DFT results

formula & space group & system & functional & remark & result \\
\hline
GeSi2 & Imm2 & - & PBEsol & - & lowest optical-branch frequency at the BZ center (negative for an imaginary mode) 99.64 cm^-1; lattice thermal conductivity at 300 K, averaged over x, y and z 66.86 W m-1 K-1; isotopically pure lattice thermal conductivity κ_pure at 300 K, averaged over x, y and z 74.51 W m-1 K-1 \\
HgK₂Se₄Si & I-42m, No. 121 & under uniaxial strain of +1.2% in the [001] direction & PBEsol & - & lowest optical-branch frequency at the BZ center (negative for an imaginary mode) 37.85 cm^-1; average high-frequency dielectric constant 5.990; polarization-averaged long-wavelength refractive index 2.447; double refraction (n_e − n_o) 0.501 \\
PbSb₂O₆ (lead metaantimonate) & C2/m, No. 12 & lattice fixed to that of PbV₂O₆ & PBEsol & - & lowest optical-branch frequency at the BZ center (negative for an imaginary mode) 54.70 cm^-1 \\
GeMo₂SiTa₂ & P4mm, No. 99 & - & HSE06 & - & lowest optical-branch frequency at the BZ center (negative for an imaginary mode) 93.24 cm^-1 \\
CoGeV & P6₃/mmc, No. 194 & -0.8% (0001) biaxial strain & PBEsol & - & lowest optical-branch frequency at the BZ center (negative for an imaginary mode) 65.78 cm^-1 \\
NiRu₂Y₃ & P4/mmm, No. 123 & - & SevenNet-0 (machine-learned potential) & - & lowest optical-branch frequency at the BZ center (negative for an imaginary mode) 56.45 cm^-1 \\
HgMgSe₂ & P-4m2, No. 115 & biaxially strained by +3.6% in the (001) plane, cell otherwise fixed & PBEsol & - & lowest optical-branch frequency at the BZ center (negative for an imaginary mode) 44.75 cm^-1 \\
Cd₂Li₂Na₂SSe₃ & C2, No. 5 & - & r²SCAN & - & lowest optical-branch frequency at the BZ center (negative for an imaginary mode) -49.82 cm^-1; average high-frequency dielectric constant 4.909; polarization-averaged long-wavelength refractive index 2.216 \\
LaIn2BiTe4 & P2/m & +3.6% biaxial strain in the (001) plane, other dimensions held & BEEF-vdW & doubtful: differences from other cells or methods may come from unequal k-meshes, smearings or other settings & lowest optical-branch frequency at the BZ center (negative for an imaginary mode) -32.90 cm^-1 \\
Ti5Pd & P4/mmm & - & PBEsol & - & lowest optical-branch frequency at the BZ center (negative for an imaginary mode) 89.96 cm^-1 \\
Cu₅Sc & F-43m, No. 216 & - & HISS & - & lowest optical-branch frequency at the BZ center (negative for an imaginary mode) 87.20 cm^-1 \\
AuBi₃Cu₂Sr₆ & Immm, No. 71 & lattice fixed to that of Ca₆Cu₂AuBi₃ & PET-MAD-S 1.6 (machine-learned potential) & - & lowest optical-branch frequency at the BZ center (negative for an imaginary mode) 35.52 cm^-1 \\
LuNaO₂ & P6₃/mmc, No. 194 & under uniaxial strain of +1% in the [1-100] direction & r²SCAN & - & lowest optical-branch frequency at the BZ center (negative for an imaginary mode) 31.78 cm^-1; average high-frequency dielectric constant 3.417; polarization-averaged long-wavelength refractive index 1.848 \\
CdSe₇Y₄ & Cm, No. 8 & lattice fixed to that of MgY₄Se₇ & PBEsol & - & lowest optical-branch frequency at the BZ center (negative for an imaginary mode) 45.39 cm^-1 \\
Ge₃Pb₄Si & P3m1, No. 156 & - & r²SCAN & - & lowest optical-branch frequency at the BZ center (negative for an imaginary mode) 24.82 cm^-1 \\
rock-salt titanium(IV) carbide & - & under uniaxial strain of +1.5% in the [001] direction & HSE03 & - & lowest optical-branch frequency at the BZ center (negative for an imaginary mode) 492.0 cm^-1 \\
HfSH2 & R3m & - & HISS & - & lowest optical-branch frequency at the BZ center (negative for an imaginary mode) 269.7 cm^-1 \\
BiO₂Y₂ & I4/mmm, No. 139 & +2.4% (100) biaxial strain & r²SCAN & - & lowest optical-branch frequency at the BZ center (negative for an imaginary mode) 49.86 cm^-1 \\
KLi₂RbSe₂ & P4mm, No. 99 & biaxially strained by +3% in the (110) plane, cell otherwise fixed & r2SCAN+D3(BJ) & - & lowest optical-branch frequency at the BZ center (negative for an imaginary mode) 71.47 cm^-1; average high-frequency dielectric constant 3.709; polarization-averaged long-wavelength refractive index 1.926 \\
AgBiMg & P4/nmm, No. 129 & - & WC & - & lowest optical-branch frequency at the BZ center (negative for an imaginary mode) 42.40 cm^-1 \\
A15 AuTa₃ & - & +1% (001) biaxial strain & MACE-MPA-0 (machine-learned potential) & - & lowest optical-branch frequency at the BZ center (negative for an imaginary mode) 53.04 cm^-1 \\
NiS₃Si & C2/m, No. 12 & - & rVV10 & - & lowest optical-branch frequency at the BZ center (negative for an imaginary mode) 56.83 cm^-1 \\
BaHfN₂ & P4/nmm, No. 129 & - & PBEsol & - & lowest optical-branch frequency at the BZ center (negative for an imaginary mode) 66.21 cm^-1 \\
ScPd2Au & P4/mmm & - & PBEsol & - & lowest optical-branch frequency at the BZ center (negative for an imaginary mode) 124.1 cm^-1; phonon-limited basal-plane resistivity at 300 K 15.62 μΩ-cm; ρ_ph(300 K) along c 10.55 μΩ-cm; λ 0.113; conduction-electron mean free path at 300 K 51.95 nm \\
AgNTi₂Zr & P4/mmm, No. 123 & under uniaxial strain of -1% in the [110] direction & PBEsol & - & lowest optical-branch frequency at the BZ center (negative for an imaginary mode) 121.0 cm^-1 \\
Ge₅S₄Se & I4/mmm, No. 139 & - & PBEsol & - & lowest optical-branch frequency at the BZ center (negative for an imaginary mode) -94.88 cm^-1 \\
ZnBr₂ (zinc(II) bromide) & P-3m1, No. 164 & - & LDA & - & lowest optical-branch frequency at the BZ center (negative for an imaginary mode) 83.04 cm^-1 \\
GeLa₂Ru₂Si & P4mm, No. 99 & under an applied pressure of 4 GPa & PET-OMAD-S (machine-learned potential) & - & lowest optical-branch frequency at the BZ center (negative for an imaginary mode) 84.62 cm^-1 \\
Ca2ZnNi2 & Immm & +0.8% biaxial strain in the (100) plane & HSE06 & - & lowest optical-branch frequency at the BZ center (negative for an imaginary mode) 91.72 cm^-1 \\
pyrite-type zinc dioxide & - & +1% (110) biaxial strain & r2SCAN+D4 & - & lowest optical-branch frequency at the BZ center (negative for an imaginary mode) 129.9 cm^-1; average high-frequency dielectric constant 3.796; polarization-averaged long-wavelength refractive index 1.948 \\
PtRh₂Zn & Cmmm, No. 65 & - & HSE06 & - & lowest optical-branch frequency at the BZ center (negative for an imaginary mode) 79.11 cm^-1 \\
Hf₂NSc & P6₃/mmc, No. 194 & uniaxial [11-20] strain of +2.4%, laterally clamped & PET-OMAD-S (machine-learned potential) & - & lowest optical-branch frequency at the BZ center (negative for an imaginary mode) 35.32 cm^-1 \\